DFT results

## Al7BN8 (space group Cm, no. 8), bromine-on-nitrogen substitution, an ordered alloy, on the 2a site with 1 B + 3 Al neighbours at a mean 1.83 Å, with the pure elements as reservoirs
HSE06 results
remark: a lower state may be missing; not checked against measurements
formation energy with Fermi level in mid gap: 4.35 eV
most stable charge with Fermi level in mid gap: 2 e
formation energy with Fermi level at valence band top (charge +2): -0.69 eV

## ordered Hf0.5Zr0.5O2 (space group P2_1, no. 4), beryllium-on-hafnium substitution, an ordered alloy, with the pure elements as reservoirs
rev-vdW-DF2 with HSE06 band edges results
remark: not checked against measurements
formation energy with Fermi level in mid gap: 5.17 eV
most stable charge with Fermi level in mid gap: -2 e

## zinc-blende ZnS, interstitial lithium, with the pure elements as reservoirs
rev-vdW-DF2 with HSE06 band edges results
remark: a lower state may be missing; not checked against measurements
formation energy with Fermi level in mid gap: -0.72 eV
most stable charge with Fermi level in mid gap: 1 e

## ordered Ga0.5Al0.5Sb (space group P-4m2, no. 115), interstitial cobalt, an ordered alloy, with the pure elements as reservoirs
rev-vdW-DF2 with HSE06 band edges results
remark: a lower state may be missing; not checked against measurements
formation energy with Fermi level in mid gap: 2.03 eV
most stable charge with Fermi level in mid gap: 1 e

## ordered In0.25Al0.75As (space group P-43m, no. 215), iron-on-aluminum substitution, an ordered alloy, with the pure elements as reservoirs
HSE06 results
remark: a hybrid suits this metal reservoir poorly; not checked against measurements
formation energy with Fermi level in mid gap: 1.21 eV
most stable charge with Fermi level in mid gap: -1 e
formation energy with Fermi level at valence band top (charge 0): 1.62 eV
formation energy with Fermi level at valence band top (charge -1): 2.28 eV

## ordered Ga0.75Al0.25P (space group P-43m, no. 215), bromine-on-phosphorus substitution, an ordered alloy, with the pure elements as reservoirs
rev-vdW-DF2 with HSE06 band edges results
remark: not checked against measurements
formation energy with Fermi level in mid gap: 1.63 eV
most stable charge with Fermi level in mid gap: 2 e

## monoclinic arsenic telluride, cadmium-on-arsenic substitution, on the 4i site with 6 Te neighbours at a mean 2.87 Å, with the pure elements as reservoirs
rev-vdW-DF2 with HSE06 band edges results
remark: not checked against measurements
formation energy with Fermi level in mid gap: -0.28 eV
most stable charge with Fermi level in mid gap: -1 e

## ordered In0.25Al0.75P (space group P-43m, no. 215), interstitial nitrogen, an ordered alloy, with the pure elements as reservoirs
rev-vdW-DF2 with HSE06 band edges results
remark: a lower state may be missing; not checked against measurements
formation energy with Fermi level in mid gap: 1.75 eV
most stable charge with Fermi level in mid gap: 0.00 e

## inverse spinel zinc orthostannate (space group P4_122, no. 91), interstitial gold, with the pure elements as reservoirs
rev-vdW-DF2 with HSE06 band edges results
remark: a lower state may be missing; not checked against measurements
formation energy with Fermi level in mid gap: 3.27 eV
most stable charge with Fermi level in mid gap: 1 e

## magnesium aluminate spinel, interstitial ruthenium, with the pure elements as reservoirs
HSE06 results
remark: a lower state may be missing; a hybrid suits this metal reservoir poorly; not checked against measurements
formation energy with Fermi level in mid gap: 6.58 eV
most stable charge with Fermi level in mid gap: 2 e
formation energy with Fermi level at valence band top (charge +3): -3.14 eV
formation energy with Fermi level at valence band top (charge +2): -0.60 eV
formation energy with Fermi level at valence band top (charge +1): 4.39 eV
formation energy with Fermi level at valence band top (charge 0): 9.62 eV

## FeSi-type ruthenium monosilicide, interstitial argon, with the pure elements as reservoirs
rev-vdW-DF2 with HSE06 band edges results
remark: an unsure finite-size correction; a lower state may be missing; not checked against measurements
formation energy with Fermi level in mid gap: 12.15 eV
most stable charge with Fermi level in mid gap: 2 e

## ordered AlSb0.125As0.875 (space group F-43m, no. 216), interstitial copper, an ordered alloy, with the pure elements as reservoirs
rev-vdW-DF2 with HSE06 band edges results
remark: a lower state may be missing; not checked against measurements
formation energy with Fermi level in mid gap: 1.21 eV
most stable charge with Fermi level in mid gap: 1 e

## α-gallium oxide (space group R-3c, no. 167), lithium-on-gallium substitution, with the pure elements as reservoirs
HSE06 results
remark: not checked against measurements
formation energy with Fermi level in mid gap: 2.51 eV
most stable charge with Fermi level in mid gap: -2 e
formation energy with Fermi level at valence band top (charge +3): 2.15 eV
formation energy with Fermi level at valence band top (charge 0): 4.26 eV
formation energy with Fermi level at valence band top (charge -2): 7.15 eV

## cubic boron arsenide, vanadium-on-boron substitution, with the pure elements as reservoirs
r²SCAN with HSE06 band edges results
remark: not checked against measurements
formation energy with Fermi level in mid gap: 2.97 eV
most stable charge with Fermi level in mid gap: 0.00 e

## CdI2-type hafnium disulfide, interstitial nickel, with the pure elements as reservoirs
rev-vdW-DF2 with HSE06 band edges results
remark: a lower state may be missing; not checked against measurements
formation energy with Fermi level in mid gap: -0.24 eV
most stable charge with Fermi level in mid gap: 0.00 e

## ordered Ga0.25Al0.75P (space group P-43m, no. 215), interstitial palladium, an ordered alloy, with the pure elements as reservoirs
HSE06 results
remark: a lower state may be missing; a hybrid suits this metal reservoir poorly; not checked against measurements
formation energy with Fermi level in mid gap: 0.48 eV
most stable charge with Fermi level in mid gap: 0.00 e
formation energy with Fermi level at valence band top (charge +1): 0.44 eV
formation energy with Fermi level at valence band top (charge 0): 0.48 eV

## BiSbTe3 (space group P2/m), Pb on Sb's site, an ordered alloy, with the pure elements as reservoirs
HSE06 results
remark: an unsure finite-size correction; not checked against measurements
formation energy with Fermi level in mid gap: -0.64 eV
most stable charge with Fermi level in mid gap: -1 e
formation energy with Fermi level at valence band top (charge -1): -0.32 eV

## ZrSiO4 (space group I41/amd), interstitial Cl, with the pure elements as reservoirs
HSE06 results
remark: a lower state may be missing; not checked against measurements
formation energy with Fermi level in mid gap: 5.56 eV
most stable charge with Fermi level in mid gap: -1 e
formation energy with Fermi level at valence band top (charge +4): -0.21 eV
formation energy with Fermi level at valence band top (charge +3): 0.26 eV
formation energy with Fermi level at valence band top (charge +1): 3.59 eV
formation energy with Fermi level at valence band top (charge -1): 8.79 eV

## rhombohedral bismuth selenide (space group R-3m, no. 166), iridium-on-bismuth substitution, with the pure elements as reservoirs
rev-vdW-DF2 with HSE06 band edges results
remark: not checked against measurements
formation energy with Fermi level in mid gap: 1.27 eV
most stable charge with Fermi level in mid gap: 0.00 e

## zinc-blende cadmium sulfide (space group F-43m, no. 216), interstitial manganese, with the pure elements as reservoirs
rev-vdW-DF2 with HSE06 band edges results
remark: a lower state may be missing; not checked against measurements
formation energy with Fermi level in mid gap: 0.20 eV
most stable charge with Fermi level in mid gap: 2 e

## lead zirconate (space group Pbam, no. 55), molybdenum-on-zirconium substitution, with the pure elements as reservoirs
rev-vdW-DF2 with HSE06 band edges results
remark: not checked against measurements
formation energy with Fermi level in mid gap: 4.30 eV
most stable charge with Fermi level in mid gap: 2 e

## indium nitride, lithium-on-indium substitution, with the pure elements as reservoirs
r²SCAN with HSE06 band edges results
remark: an unsure finite-size correction; not checked against measurements
formation energy with Fermi level in mid gap: 1.89 eV
most stable charge with Fermi level in mid gap: 2 e

## ordered Mg0.125Zn0.875Se (space group F-43m, no. 216), scandium-on-zinc substitution, an ordered alloy, on the 4b site with 4 Se neighbours at a mean 2.47 Å, with the pure elements as reservoirs
rev-vdW-DF2 with HSE06 band edges results
remark: not checked against measurements
formation energy with Fermi level in mid gap: -1.58 eV
most stable charge with Fermi level in mid gap: 1 e

## alpha-quartz GeO2 (space group P3121), interstitial Si, with the pure elements as reservoirs
rev-vdW-DF2 with HSE06 band edges results
remark: a lower state may be missing; an unsure finite-size correction; the guest may have taken a host atom's site; not checked against measurements
formation energy with Fermi level in mid gap: -2.83 eV